{"compound": "bare Ru(0001) vs. a-Ta₂O₅ (4.7 OH/nm²)", "system": "initial uptake of tricarbonyl(trimethylenemethane)ruthenium after the inhibitor bis(dimethylamino)dimethylsilane (100 Pa; a layer with a one-molecule gap in each cell wherever it stays), P_prec = 10 Pa", "method": "transition-state theory on optB88-vdW//r²SCAN+rVV10 (no better than guessing on published processes)", "remark": "r2SCAN+rVV10 missed its lab check on sticking probabilities; first steps on ideal surfaces, not a film's selectivity; one patch of a glass that a learned potential made; the limits are for a further step that takes 1 s or no time; the slab has a lower form; this approach missed its lab check on selectivity; uptake on Ru(0001) may be too high", "lower limit of log10 of the uptake-rate ratio Ru(0001)/Ta₂O₅ at 150 °C": 10.1, "lower limit of log10 of the uptake-rate ratio Ru(0001)/Ta₂O₅ at 250 °C": 9.1, "upper limit of the common logarithm of the uptake rate on Ru(0001) divided by that on Ta₂O₅, 150 °C": 14.1, "upper limit of the common logarithm of the uptake rate on Ru(0001) divided by that on Ta₂O₅, 250 °C": 14.9}